First-principles data

| Compound | Space group | System | Functional | Result |
|---|---|---|---|---|
| Lu$_{2}$ZnO$_{4}$ | C2/m | - | r²SCAN | hole effective mass at 3 degrees from the direction perpendicular to the bc plane 1.2 mₑ; m*$_{h}$,b 3.5 mₑ; hole effective mass m$_{h}$* at 3° from [001] 3.9 mₑ |
| Ce$_{2}$EuSi$_{2}$S$_{8}$ | Cc | 151Eu Mössbauer spectrum | r²SCAN | europium isomer shift referenced to EuF$_{3}$ -12.5 mm/s; europium nuclear quadrupole coupling e²Qq -12.26 mm/s; principal component of the electric field gradient at the europium site -9.75 ×10²¹ V/m²; η of the EFG at Eu 0.45 |
| Cs$_{2}$ReBr$_{6}$ | Fm-3m | - | r²SCAN+rVV10 shifted to the HSE06 gap | lowest photon energy with direct absorption coefficient α$_{dir}$ ≥ 10 μm⁻¹ 3.13 eV; 589 nm absorption coefficient due to k-conserving transitions 0.00 per μm; maximum theoretical PV efficiency for a 0.5-micrometer-thick absorber (direct absorption only) 2.4 % |
| PuSn$_{3}$ | Pm-3m | - | r²SCAN | unsigned on-site spin magnetic moment (Pu, w/ SOC) 5.00 μ_B |
| RbKAl$_{2}$Br$_{8}$ | R-3 | - | r²SCAN+rVV10 | effective mass of electrons 0.38 mₑ |
| SrLaFeTiO6 | F-43m | - | r²SCAN+U | highest ν$_{NQR}$(Ti) 0.053 MHz; principal component of the electric field gradient at the oxygen site -2.57 ×10²¹ V/m²; η of the EFG at O 0.32; O quadrupolar coupling constant C$_{Q}$ (absolute value) 1.59 MHz; highest ν$_{NQR}$(O) 0.468 MHz |
| LaRh2Al5 | Immm | - | r²SCAN | unscreened intraband plasma energy 4.89 eV; minimum unscreened plasma energy over polarizations 3.73 eV; lowest plasmon energy 14.91 eV; quasi-static Q$_{LSPR}$ (−ε$_{1}$/ε$_{2}$) at 633 nm 0.24; solar absorptivity of the opaque material 39 %; visible light transmittance of a 10 nm film 30 % |
| ZnCr$_{5}$S$_{8}$ | I-4m2 | - | r²SCAN | average Bader charge of Zn 0.98 e; average Bader charge of Cr 1.38 e; average Bader charge of S -0.99 e |
| CrTiV$_{2}$O$_{6}$ | R3 | - | r²SCAN+U | effective mass of electrons 21.00 mₑ |
| Ba$_{3}$Zn$_{2}$NpO$_{9}$ | P-3m1 | - | r²SCAN | average atomic basin volume of barium from Bader analysis 22.1 Å3; average atomic basin volume of zinc from Bader analysis 8.6 Å3; average atomic basin volume of neptunium from Bader analysis 12.7 Å3; average atomic basin volume of oxygen from Bader analysis 13.0 Å3 |
| Na$_{2}$TlRhO$_{4}$ | P2/m | - | r²SCAN | nearest-neighbour bond length d(Rh–O) 2.08 angstrom; nearest-neighbour bond length d(Tl–O) 2.28 angstrom; nearest-neighbour bond length d(Na–O) 2.33 angstrom |
| La2Ni4InAs3 | P-4m2 | - | r²SCAN | enthalpy of formation -0.8 eV per atom |
| Sc$_{2}$NiAuC | P4/mmm | - | r²SCAN | 400–700 nm absorption cross section per volume of a sphere in water in the small-particle limit 21 μm²/μm³; 700–1350 nm absorption cross section per volume of a sphere in water in the small-particle limit 8.3 μm²/μm³ |
| C$_{6}$H$_{6}$ClNO$_{2}$ | P2$_{1}$/m | - | r²SCAN+rVV10 | average Bader charge of C 0.47 e; average Bader charge of H 0.29 e; average Bader charge of O -1.23 e; average Bader charge of N -1.35 e; average Bader charge of Cl -0.77 e |
| hilgardite-1A (Ca$_{2}$B$_{5}$O$_{9}$Cl·H$_{2}$O) | - | - | HSE | calculated band-gap energy 6.9 eV |
| Rb4AuHCl2 | P2/m | - | r²SCAN+rVV10 | atomic volume 35 Å³/atom |
| MgCd(NO$_{2}$)$_{4}$·2H$_{2}$O | C2/c | - | r²SCAN | bulk elastic modulus 26 GPa |
| Sr2Ge3Si | Fmmm | - | r²SCAN | 400–700 nm absorption cross section per volume of a sphere in water in the small-particle limit 15 μm²/μm³; 700–1350 nm absorption cross section per volume of a sphere in water in the small-particle limit 10 μm²/μm³ |
| C13H18BrNO2 | P21 | - | r²SCAN+rVV10 | electron effective mass along [010] 6.8 mₑ; electron effective mass along a direction 5° from [100] 25 mₑ |
| Na$_{3}$Cr(CO$_{3}$)(PO$_{4}$) | P2$_{1}$/m | - | r²SCAN+U | principal component of the electric field gradient at the phosphorus site -1.14 ×10²¹ V/m²; η of the EFG at P 0.24 |
| RbNa$_{2}$MnI$_{6}$ | P1 | - | r²SCAN+U+rVV10 | principal component of the electric field gradient at the rubidium site 1.19 ×10²¹ V/m²; η of the EFG at Rb 0.53; Rb quadrupolar coupling constant C$_{Q}$ (absolute value) 3.83 MHz; highest ν$_{NQR}$(Rb) 2.00 MHz; principal component of the electric field gradient at the manganese site -1.22 ×10²¹ V/m²; η of the EFG at Mn 0.78 |
| Sc$_{2}$NbPd$_{9}$ | P4/mmm | - | r²SCAN | 400–700 nm absorption cross section per volume of a sphere in water in the small-particle limit 8.1 μm²/μm³; 700–1350 nm absorption cross section per volume of a sphere in water in the small-particle limit 1.9 μm²/μm³ |
| V$_{4}$CrFe | P4/mmm | - | r²SCAN | unscreened intraband plasma energy 5.15 eV; minimum unscreened plasma energy over polarizations 3.90 eV; lowest plasmon energy 10.72 eV; solar absorptivity of the opaque material 37 %; visible light transmittance of a 10 nm film 16 %; spectral width of the hyperbolic regime 0.00 eV |
| Np$_{4}$Ru$_{7}$Ge$_{6}$ | Im-3m | - | r²SCAN | magnetization M 0.6 μ_B/atom |
| Cu2CdSnSe2S2 | Fmm2 | - | r²SCAN shifted to the HSE06 gap | long-wavelength refractive index 3.02; clamped-ion dielectric permittivity ε(∞) 9.12; real part of the complex refractive index at 589 nm 3.30; birefringence in the long-wavelength limit 0.210; birefringence at a wavelength of 589 nm 0.320; lowest photon energy with direct absorption coefficient α$_{dir}$ ≥ 1 μm⁻¹ 0.89 eV |
| Ba$_{2}$Mg$_{6}$ZnGa | R-3m | - | r²SCAN | average Bader charge of Ba 1.07 e; average Bader charge of Mg 0.95 e; average Bader charge of Zn -3.90 e; average Bader charge of Ga -3.94 e |
| Ca$_{4}$MgZnGa$_{2}$ | R-3m | - | r²SCAN | unscreened intraband plasma energy 4.05 eV; lowest plasmon energy 11.01 eV; quasi-static Q$_{LSPR}$ (−ε$_{1}$/ε$_{2}$) at 633 nm 0.27; solar absorptivity of the opaque material 36 %; visible light transmittance of a 10 nm film 28 %; spectral width of the hyperbolic regime 0.00 eV |
| MgP$_{8}$N$_{14}$ | Cmcm | - | r²SCAN | calculated band-gap energy 4.4 eV |
| AuCrF$_{6}$ | R-3 | - | r²SCAN+U | magnetization M 0.1 μ_B/atom |
| MgCrAu6 | P4/mmm | - | r²SCAN | maximum ρλ over the transport axes 11.7 ×10⁻¹⁶ Ω m²; current spin polarisation P -10 % |
| half-Heusler VCoSn | - | - | r²SCAN | conduction-band density-of-states effective mass 1.4 mₑ; N$_{c}$ at room temperature 4.2e+19 cm^-3; energy difference between the first and second conduction bands 0.12 eV; valence-band hole effective mass 1.6 mₑ; density-of-states mass m$_{d}$* for holes 6.9 mₑ; valence band effective density of states N$_{v}$ at room temperature 4.5e+20 cm^-3 |
| Y$_{2}$O$_{2}$Te | P6$_{3}$/mmc | - | r²SCAN | energy separation between the two highest valence bands 0.00 eV |